Within r2SCAN+rVV10, the (110) surface of LiZnSb (F-43m) is found to have a specific surface energy of 0.5 J/m^2. Within r2SCAN+rVV10, a (110) slab of half-Heusler ScPtSb (No. 216) is found to have a specific surface energy of 1.6 J/m^2.